DFT results

low-density amorphous InGaZnO4 (4.75 g/cm³), O atom (bonded to 1 In and 3 Ga; 3.86 Å from the defect) at interstitial H (charge -1; as a hydroxyl; nearest metals Ga at 2.5 Å, Zn at 2.7 Å, In at 2.8 Å, In at 3.1 Å and In at 3.1 Å) by HSE06 on r2SCAN geometries (remark: such values missed their lab check; a learned potential made the glass; metals trap two of the electrons, and in HSE06 such forms are almost never as stable as charge +1; includes a lasting rearrangement of the glass) -> C_Q (e²qQ/h) of ¹⁷O 3.10 MHz